First-principles data

According to r2SCAN with half a core hole, an O atom (neighbours Ga at 1.86 Å (which has 4 O), In at 2.20 Å (6 O), In at 2.22 Å (5 O), In at 2.29 Å (5 O)) in amorphous InGaZnO4 of low density (5.53 g/cm³) (defect-free, quenched sample 1, 1 eV broadening, energy scale calibrated to ZnO's measured peak) (remark: not checked against measurements; a learned potential made the glass) has a maximum cross-section σ_max of the 1st of 2 O K-edge absorption peaks of 0.97 Mb and an oxygen K-edge photoabsorption cross section at peak 2 of 2 of 1.01 Mb. At the r2SCAN with a full core hole level, an O atom (neighbours Ga at 1.81 Å (which has 4 O), In at 2.07 Å (5 O), In at 2.14 Å (6 O)) in amorphous multicomponent oxide with In, Ga and Zn cations in a mole ratio of 3:1:1 (pristine, quenched model 2, 1 eV broadening, energies calibrated against the measured ZnO peak) (remark: not checked against measurements; a learned potential made the glass) shows a maximum cross-section σ_max of the 1st of 3 O K-edge absorption peaks of 1.12 Mb, an oxygen K-edge photoabsorption cross section at peak 2 of 3 of 0.82 Mb and a maximum cross-section of the 3rd of 3 peaks in the O K-edge absorption spectrum of 0.38 Mb. According to r2SCAN with half a core hole, an O atom (neighbours In at 2.15 Å (which has 6 O), In at 2.19 Å (6 O), In at 2.36 Å (6 O), Zn at 2.39 Å (5 O)) in amorphous In-Ga-Zn oxide (In:Ga:Zn = 1:1:4) (defect-free, quenched sample 4, 1 eV broadening, energy scale calibrated to ZnO's measured peak) (remark: not checked against measurements; a learned potential made the glass) has a maximum cross-section σ_max of the 1st of 2 O K-edge absorption peaks of 1.34 Mb and an oxygen K-edge photoabsorption cross section at peak 2 of 2 of 0.88 Mb. According to r2SCAN with half a core hole, an O atom (neighbours Zn at 1.99 Å (which has 4 O), Ga at 2.03 Å (5 O), In at 2.13 Å (5 O), In at 2.15 Å (5 O)) in amorphous multicomponent oxide with In, Ga and Zn cations in a mole ratio of 2:1:1 (pristine, quenched model 1, 1 eV broadening, energies calibrated against the measured ZnO peak) (remark: not checked against measurements; a learned potential made the glass) has a maximum cross-section σ_max of the 1st of 4 O K-edge absorption peaks of 1.14 Mb, an oxygen K-edge photoabsorption cross section at peak 2 of 4 of 0.83 Mb, a maximum cross-section of the 3rd of 4 peaks in the O K-edge absorption spectrum of 0.96 Mb and an O K-edge XAS intensity at the top of peak 4 of 4 (as a cross section) of 0.39 Mb.